Calculated properties

Calculations on FePbGe (space group Ima2) with MACE-MPA-0 (machine-learned potential) yield a V/N of 18.6 A^3/atom.
With SCAN, we obtain for InAl3SbAs3 (space group Pmm2) a V/N of 25.6 A^3/atom.
With r²SCAN, we obtain for FeCo5Al2 (space group I4/mmm) a formation energy from the elements of -0.31 eV/atom.
With HSE06, we obtain for TiTaIrNi5 (space group Pmm2) (-1% biaxial strain in the (010) plane) an average DOS within approximately ±0.2 eV of the Fermi level of 0.218 states/eV per atom, an energy relative to the unstrained structure of 3.009 meV/atom and an average in-plane stress (tensile positive) of -4.141 GPa.
With r²SCAN, we obtain for MnPt4Cd3 (space group Pmmm) a formation energy from the elements of -0.47 eV/atom.
Calculations on Ti2BiSb3 (space group Fmm2) with PBEsol yield a calculated E_gap of 0.00 eV.
With rVV10, we obtain for C17H10N5O8Te4 (space group P-1) a hole conductivity effective mass (directional harmonic mean) of 0.981 m₀.
Calculations on LiGaMn2O6 (space group R3) (magnetic ordering: ferromagnetic) with LDA+U yield a net magnetic moment μ of 0.60 Bohr magnetons per atom.